{"compound": "trigonal PtCr2Te6", "space_group": "No. 162", "method": "r2SCAN+rVV10", "N(EF) including spin-orbit coupling [per eV per atom]": 0.41}
{"compound": "tetragonal Pd6GaBi", "space_group": "No. 123", "method": "r2SCAN", "N(EF) including spin-orbit coupling [per eV per atom]": 0.26}
{"compound": "HfMn6Al6", "space_group": "Imm2", "method": "r2SCAN", "N(EF) including spin-orbit coupling [per eV per atom]": 0.37, "cohesion energy calculated with SO coupling [eV/atom]": 3.89}
{"compound": "orthorhombic Sc4PtSnO", "space_group": "No. 63", "method": "r2SCAN", "N(EF) including spin-orbit coupling [per eV per atom]": 0.46}
{"compound": "tetragonal ScMgHf2", "space_group": "No. 99", "method": "r2SCAN", "N(EF) including spin-orbit coupling [per eV per atom]": 0.73, "cohesion energy calculated with SO coupling [eV/atom]": 4.42}
{"compound": "orthorhombic MnPd3Au2", "space_group": "No. 65", "method": "r2SCAN", "N(EF) including spin-orbit coupling [per eV per atom]": 0.26}
{"compound": "W6Ni6C", "space_group": "Fd-3m", "method": "r2SCAN", "N(EF) including spin-orbit coupling [per eV per atom]": 0.84, "cohesion energy calculated with SO coupling [eV/atom]": 6.26}
{"compound": "Ca2HfNbN4", "space_group": "P2/m", "method": "r2SCAN", "N(EF) including spin-orbit coupling [per eV per atom]": 0.22, "cohesion energy calculated with SO coupling [eV/atom]": 6.05}
{"compound": "orthorhombic YMg2Sn2", "space_group": "No. 63", "method": "r2SCAN", "N(EF) including spin-orbit coupling [per eV per atom]": 0.30}
{"compound": "trigonal TaNb2Te2Se4", "space_group": "No. 156", "method": "r2SCAN+rVV10", "N(EF) including spin-orbit coupling [per eV per atom]": 0.55}
{"compound": "hexagonal ordered W0.75Mo0.25Te1.5Se0.5", "space_group": "No. 187", "method": "r2SCAN+rVV10", "N(EF) including spin-orbit coupling [per eV per atom]": 0.015}
{"compound": "tetragonal RaSrCu2O4", "space_group": "No. 123", "method": "r2SCAN", "N(EF) including spin-orbit coupling [per eV per atom]": 0.06}
{"compound": "orthorhombic YbAuAl", "space_group": "No. 62", "method": "r2SCAN", "N(EF) including spin-orbit coupling [per eV per atom]": 1.66}
{"compound": "Pt2Au3", "space_group": "R-3m", "method": "r2SCAN", "N(EF) including spin-orbit coupling [per eV per atom]": 0.57}
{"compound": "tetragonal HfZr2Cu", "space_group": "No. 123", "method": "r2SCAN", "N(EF) including spin-orbit coupling [per eV per atom]": 0.59, "cohesion energy calculated with SO coupling [eV/atom]": 5.36}
{"compound": "MoPt4", "space_group": "I4/m", "method": "r2SCAN", "N(EF) including spin-orbit coupling [per eV per atom]": 0.79}